Calculated properties

Si2H6* → 2 SiH3* at the Si-terminated tetragonal MoSi2(112) surface covered beforehand by 5.6 I per square nanometre, 1.24 nm² of surface per periodic cell by harmonic transition-state theory on RPBE//rev-vdW-DF2 (remark: the surface itself rearranges; the barrier may be far too high, as the path may not begin at the reactant's lowest pose; the layer rearranges into a higher form than its reference, and a lower one may exist; the search may have missed a lower arrangement of the layer; the reactant is unbound in this method, so this means little) -> log10 of the forward rate constant in s⁻¹ (200 °C) -19.1, log10 of the forward rate constant in s⁻¹ (300 °C) -13.9, log10 of the forward rate constant in s⁻¹ (400 °C) -10.2
hydrogenated amorphous silicon, with 10% H (modelled as H12Si108), reaction Si-H + HBr → Si-Br + H2 of one molecule with one Si-H bond, at one 1.5 Å bond picked as typical, with the attacked Si bonded to H at 1.50, Si at 2.33, Si at 2.35 and Si at 2.48 Å, and the leaving H to 1 Si by transition-state theory on r²SCAN+rVV10 (remark: not checked against measurements; a learned potential made the glass; some cells of the glass have a lower form; no tunnelling or back reaction) -> log10 of the rate per bond in s⁻¹ (in equilibrium with the gas at 1 bar, 400 °C) -4.0, log10 of the rate per bond in s⁻¹ (in equilibrium with the gas at 1 bar, 900 °C) 0.1
GaF3(01-12), fivefold site, ligand transfer F* + BCl3 → Cl* + BFCl2, which hands Cl to a top Ga atom (originally bonded to 5 F; already with 2 Cl in place of as many F), simulation cell with a 2.01 nm² cross-section parallel to the surface by transition-state theory on ωB97M-V//r²SCAN+rVV10 (remark: r2SCAN+rVV10 missed its lab check on barriers; a higher saddle may lie on the way; other bonds change too; the saddle covers only a later part of the step) -> log10 of the rate of crossing the barrier in s⁻¹ (from the gas at 1 Torr, per free site, 250 °C) -6.7, log10 of the rate of crossing the barrier in s⁻¹ (from the gas at 1 Torr, per free site, 350 °C) -5.5, log10 of the rate constant of crossing the barrier in s⁻¹ (from the adsorbed state, 150 °C) -9.8, log10 of the rate constant of crossing the barrier in s⁻¹ (from the adsorbed state, 250 °C) -5.4, log10 of the rate constant of crossing the barrier in s⁻¹ (from the adsorbed state, 350 °C) -2.5
amorphous In-Ga oxide (In:Ga = 1:1), O atom (neighbours Ga at 1.80 Å (which has 4 O), In at 2.07 Å (6 O), In at 2.20 Å (4 O); 2.87 Å from the defect) at an O vacancy with one H 2.6 Å away (charge -1; as H on metal; the missing O was bonded to 2 In and 1 Ga; the metals nearest to the vacant site are Ga at 1.6 Å, In at 1.9 Å, In at 2.0 Å, Ga at 3.6 Å and In at 3.7 Å) by HSE06 on r²SCAN geometries (remark: such values missed their lab check; a learned potential made the glass; metals trap two of the electrons, and in HSE06 such forms are almost never as stable as charge +1) -> quadrupole coupling C_Q of ¹⁷O 5.45 MHz, field-gradient asymmetry η 0.69
reactant complex (RC) for the ligand-exchange reaction ReF6 + TiCl4 → ReClF5 + TiCl3F in the gas phase, S = 1/2 by ωB97X-D3(BJ) -> Re-F distance (bond that the reaction breaks) 1.85 Å, Re-F Mayer bond order (bond that the reaction breaks) 0.99, Ti-Cl distance (bond that the reaction breaks) 2.16 Å, Ti-Cl Mayer bond order (bond that the reaction breaks) 1.17, Re-Cl distance (bond that the reaction forms) 4.10 Å, Re-Cl Mayer bond order (bond that the reaction forms) 0.00
amorphous In-Ga-Zn-O (In:Ga:Zn = 2:1:3), Zn atom (bonded to 4 O; to 5 O without the defect; 3.57 Å from the defect) at an O vacancy (charge 0; the missing O was bonded to 3 In and 1 Zn; nearest metals Zn at 1.9 Å, In at 1.9 Å, In at 2.1 Å, In at 2.3 Å and Ga at 3.3 Å) by HSE06 on r²SCAN geometries (remark: such values missed their lab check; a learned potential made the glass) -> quadrupole coupling C_Q of ⁶⁷Zn 12.6 MHz
hexagonal GeO2, (Y_Ge–Y_Ge) defect complex, charge 0, atom: Y with 6 O at 2.10 to 2.85 Å, part of the defect by r²SCAN ΔSCF (remark: such values missed their lab check, which had only other elements) -> core-level Y 3d binding-energy shift (relative to Y on Ge's site at charge -1) 1.25 eV, initial-state part of the Y 3d shift (relative to Y on Ge's site at charge -1) 1.28 eV, final-state (screening) part of the Y 3d shift (relative to Y on Ge's site at charge -1) -0.03 eV
Ga7AlAs8 (F-43m, cubic), P_Al, ordered alloy, chemical potentials referenced to the elemental phases by HSE (remark: not checked against measurements) -> formation energy with Fermi level in mid gap 3.07 eV, most stable charge with Fermi level in mid gap 1 e, formation energy with Fermi level at valence band top (charge +2) 1.59 eV, formation energy with Fermi level at valence band top (charge +1) 2.33 eV, formation energy with Fermi level at valence band top (charge 0) 3.39 eV
bixbyite In2O3, (F_i–Zr_In) defect complex, charge +1, spin 1/2, on the In site with 6 O at a mean 2.19 Å, about C1 symmetry, nucleus: In with 6 O at 2.11 to 2.33 Å, 2.33 Å from the atom with the most spin by PBEsol on HSE06 geometries (remark: a lower, rearranged state exists; the isotropic part lacks core polarization) -> isotropic ¹¹⁵In hyperfine coupling a -50.9 MHz, axial ¹¹⁵In hyperfine coupling b (A∥ = a + 2b) -1.16 MHz
TaSi2 (P6222), N migration by the interstitial mechanism, at the highest saddle for diffusion in three dimensions, N next to 3 Si and 1 Ta by r²SCAN -> shortest N-Si distance 1.74 Å, shortest N-Ta distance 2.01 Å, distance of N from the nearest ideal Si site 1.32 Å, length of N's hop 1.85 Å
amorphous In-Ga-Zn oxide (In:Ga:Zn = 3:2:1), O atom (neighbours Ga at 2.02 Å (which has 5 O), In at 2.09 Å (5 O), In at 2.12 Å (4 O), In at 2.35 Å (6 O)), defect-free, quenched sample 5, 1 eV broadening, energy scale calibrated to ZnO's measured peak by LAK with a full core hole on r²SCAN geometries (remark: not checked against measurements; a learned potential made the glass) -> peak cross-section of the O K-edge absorption (1st of 4 peaks) 0.76 Mb, peak cross-section of the O K-edge absorption (2nd of 4 peaks) 0.96 Mb, peak cross-section of the O K-edge absorption (3rd of 4 peaks) 0.79 Mb, peak cross-section of the O K-edge absorption (4th of 4 peaks) 0.70 Mb
clean (2×2)-reconstructed InP(111)A surface, reaction Ga(CH3)3(g) → Ga(CH3)2* + CH3* (dissociative adsorption; Ga(CH3)2 goes to the P atom and CH3 to the In atom) at two bonded surface atoms (bare In and bare P), cell cross-section 1.80 nm² parallel to the surface by transition-state theory on RPBE//r²SCAN+rVV10 (remark: r2SCAN+rVV10 missed its lab check on barriers) -> log10 of the rate of crossing the barrier in s⁻¹ (from the gas at 1 Torr, per free site, 400 °C) -4.9, log10 of the rate of crossing the barrier in s⁻¹ (from the gas at 1 Torr, per free site, 550 °C) -4.1, log10 of the rate of crossing the barrier in s⁻¹ (from the gas at 1 Torr, per free site, 700 °C) -3.5
4H-SiC (P63mc), Re on Si's site, 4H polytype, charge +1, spin 1, on the quasi-cubic site of Si, about C3v symmetry, nucleus: C with 4 Si at 1.87 to 1.89 Å, 4.38 Å from the atom with the most spin, mean of 6 alike by r²SCAN on HSE06 geometries -> net spin on the atom (in its Voronoi cell) 0.005 electrons
PtAl2 (Fm-3m, cubic), vacancy-assisted hafnium migration, on the Al sublattice, in a pair with one Al vacancy by r²SCAN -> Bader charge of Hf (at the transition state) 1.80 e, magnetic moment of Hf (at the transition state) 0 μB, relaxation volume (at the transition state) 4.0 Å³, shortest Hf-Pt distance (at the transition state) 2.60 Å, shortest Hf-Al distance (at the transition state) 3.04 Å
germanium (100) surface (2×1) whose dimers each carry one hydrogen atom and one OH group, with all the groups on the same side of the row, C atom (in C2H5Zn; bonded to 3 H and C) of the adsorbed product of the step O-H* + ZnEt2 → O-ZnEt* + C2H6, surface concentration Γ = 0.78 nm⁻² by r²SCAN ΔSCF on r²SCAN+rVV10 geometries (remark: its lab check passed, but had no case like this; the product may have lower forms) -> core-level C 1s binding energy (from the vacuum level of the adsorbate-free surface, calibrated to one measured line) 289.40 eV
Si–Cl bond-breaking reaction in water between HF and the Si(SiH3)3–Cl cluster model of halogen-etched Si, 1 M etchant, 3 more waters treated explicitly, associative channel by LC-ωPBE-D3(BJ)/SMD//B3LYP-D4 (remark: this method missed its lab check; a lower path may exist) -> Gibbs energy barrier at 25 °C (largest rise from the reactants or any minimum reached first) 28.1 kJ/mol, log10 of the Eyring rate per bond in s⁻¹ (25 °C, 1 mol/L of etchant) 7.9
the reaction CH3CH2OH* + I* → CH3CH2O* + HI* on Mo(110) precovered with 5.3 I per nm², 1.12 nm² cell by r²SCAN+rVV10//rev-vdW-DF2 (remark: the same calculation in rev-vdW-DF2 missed its lab check on clean surfaces' barriers; the layer rearranges into a higher form than its reference, and a lower one may exist) -> activation barrier from the separately adsorbed reactants 1.71 eV, reverse activation barrier from the separately adsorbed products 0.82 eV, energy of the transition state less that on the clean surface, both relative to the gas 1.42 eV
single W adatom on Cu(111) with 0.25 ML Cr substituted into the top layer by GGA-PBEsol (remark: the same calculation in r2SCAN+rVV10 missed its lab check on metal adatoms; functionals disagree on its spin; the added element's arrangement is assumed) -> adsorption energy from the free atom (negative if bound) -5.792 eV
θ-Al2O3 (C2/m, monoclinic), (Mg_Al–F_O) defect complex, charge +1, spin 1/2, on the O site with 3 Al at a mean 1.83 Å and the Al site with 6 O at a mean 1.93 Å, about C1 symmetry, nucleus: O with 2 Al at 1.83 to 1.98 Å and 1 Mg at 2.10 Å, with the most spin by r²SCAN on HSE06 geometries (remark: HSE06, which gave the structure, may spread the hole too far; in a test radical the isotropic part was over 25% off the all-electron value) -> isotropic ¹⁷O hyperfine coupling a -73.3 MHz, axial ¹⁷O hyperfine coupling b (A∥ = a + 2b) -91.1 MHz
cubic AlAs, Si_i, lowest-energy state along the hop path by HSE (remark: not checked against measurements) -> isotropic principal value of the elastic dipole (positive if it expands the crystal) (charge +2, Fermi level at the valence band top) 5.6 eV
Zn on Hf's site near the interface of amorphous HfO2 on amorphous In3GaZn2O8, 1.7 Å into the amorphous HfO2 from interface 2, at a site bonded to 6 O by HSE (remark: one site in one model; a metastable level; involves a charge at which the stack's own anions bond to each other; not converged with the cell's size; this method missed its lab check; includes rebonding) -> mass-weighted displacement ΔQ between the charge states (+2/+1) 9.6 amu^½ Å
*SiClF3 → *SiClF2 + *F on Mo5Si3(110) (Si-terminated) by rev-vdW-DF2 (remark: not checked against measurements) -> reaction energy (each species adsorbed separately) -0.54 eV
β-Si3N4(0001) with 6.0 NH2/nm² and 6.0 NH/nm², loss peak (mostly the scissor of NH2 bonded to Hf) in the infrared difference spectrum (after less before, reacting groups only, field normal to the surface, 20 cm-1 line width) of the step N-HfCl(NH2)2* + NH3 → N-Hf(NH2)3* + HCl (earlier: HfCl4 binds at N-H and loses Cl as HCl, then NH3 replaces the grafted group's Cl with NH2, releasing HCl (twice)), cell covering 1.5 square nanometres by r²SCAN+rVV10 (remark: such values missed their lab check in r2SCAN+rVV10; the product may have lower forms) -> harmonic wavenumber 1549 cm-1
monoclinic ZrO2 (P21/c), Ti on Zr's site next to a vacancy of O, charge +1, spin 1/2, on the O site with 3 Zr at a mean 2.09 Å, about C1 symmetry, nucleus: O with 1 Ti at 2.12 Å and 3 Zr at 2.14 to 2.25 Å, 2.12 Å from the atom with the most spin by HSE -> isotropic ¹⁷O hyperfine coupling a -4.02 MHz, axial ¹⁷O hyperfine coupling b (A∥ = a + 2b) -2.80 MHz, quadrupole coupling eQVzz/h of ¹⁷O 0.44 MHz, field-gradient asymmetry η 0.69, net spin on the atom (in its Voronoi cell) 0.017 electrons, net p spin on the atom (in its PAW sphere) 0.005 electrons